Computed values

According to r²SCAN, TaSiAs (space group P4/nmm) has a formation energy of -0.55 eV atom⁻¹.

At the r²SCAN level, NiCu3Zn2 (space group P4/mmm) shows a formation energy of -0.12 eV atom⁻¹.

Experiment gives MgI2 (P-3m1) a formation enthalpy of -86 kcal/mol (298 K). According to HSE06, MgI2 (space group Ibam) has a formation energy of -1.17 eV atom⁻¹.

According to r²SCAN, Cs4Sn2Br3Cl9 (space group Cm) has a formation energy of -1.68 eV atom⁻¹.

According to r²SCAN, Hf3ZrO8 (space group P1) has a formation energy of -3.77 eV atom⁻¹.

According to r2SCAN+rVV10, AgMgBe2AlTe5 (space group P1) has a formation energy of -0.52 eV atom⁻¹.

According to r²SCAN, TaP (space group I4_1md) has a formation energy of -1.03 eV atom⁻¹.

According to r2SCAN+rVV10, LuZn2AuTe4 (space group R3m) has a formation energy of -0.69 eV atom⁻¹.

At the r²SCAN level, Ta8MoGa2Sn (space group P-3m1) shows a formation energy of 0.04 eV atom⁻¹.

Experimentally, BaZrO3 (Pm-3m) has a formation enthalpy of -1779.4 kJ/mol. At the HSEsol level, cubic BaZrO3 shows a formation energy of -3.52 eV atom⁻¹.

According to r2SCAN+rVV10, Ag3CuSi2Te6 (space group P-1) has a formation energy of -0.05 eV atom⁻¹.

In the lab, HfSi (Pnma) shows a formation enthalpy of -142.26 kJ/mol. At the r²SCAN level, HfSi (space group Cmcm) shows a formation energy of -0.85 eV atom⁻¹.

According to r2SCAN+rVV10, MgBeS2 (space group Pna2_1) has a formation energy of -1.40 eV atom⁻¹.

According to r2SCANh, CdGaAlSiAs4 (space group P-42_1m) has a formation energy of -0.39 eV atom⁻¹.

According to r2SCAN+rVV10, SnGe2Se3 (space group P3m1) has a formation energy of -0.26 eV atom⁻¹.

At the r2SCAN+rVV10 level, Sr4HfSb4 (space group P-43n) shows a formation energy of -1.11 eV atom⁻¹.

At the r²SCAN level, CaYHf2N4 (space group Imma) shows a formation energy of -1.92 eV atom⁻¹.

In experiments on InSe (rhombohedral, R3m), the formation enthalpy is -0.6115 eV/atom (298 K). According to r2SCAN+rVV10, InSe (space group Pnnm) has a formation energy of -0.64 eV atom⁻¹.

According to r²SCAN, Pd2AgCd (space group I4/mmm) has a formation energy of -0.30 eV atom⁻¹.

At the r²SCAN level, Co4Be17Al3 (space group P-4m2) shows a formation energy of -0.28 eV atom⁻¹.

At the r²SCAN level, In8PbSb (space group P4/m) shows a formation energy of 0.03 eV atom⁻¹.

At the r²SCAN level, Ba3Ir2O9 (space group R3m) shows a formation energy of -1.90 eV atom⁻¹.

At the r²SCAN level, Ba5Bi6O18 (space group R-3) shows a formation energy of -1.74 eV atom⁻¹.

According to r2SCAN+rVV10, Zn2PdO3 (space group Immm) has a formation energy of -1.12 eV atom⁻¹.

When ZrI2 (phase not stated) is measured, the formation enthalpy is -259.41 kJ/mol (298 K). At the HSE06+D3 level, ZrI2 (space group P6_3/mmc) shows a formation energy of -1.05 eV atom⁻¹.

At the r²SCAN level, HgZnS2 (space group I-42d) shows a formation energy of -0.59 eV atom⁻¹.

According to r2SCAN+U, Cd3MnO4 (space group Pmn21) has a formation energy of -1.43 eV atom⁻¹.

At the r²SCAN level, BaB4O7 (space group P21212) shows a formation energy of -2.79 eV atom⁻¹.

At the PBEsol level, HfTaC2 (space group R-3m) shows a formation energy of -0.88 eV atom⁻¹.

According to HSE06+D3, InAl4Bi2Sb3 (space group R3m) has a formation energy of -0.06 eV atom⁻¹.

At the r²SCAN level, TiAuAl (space group I4mm) shows a formation energy of -0.46 eV atom⁻¹.

At the HSE06 level, KSbO3 (space group R-3) shows a formation energy of -1.62 eV atom⁻¹.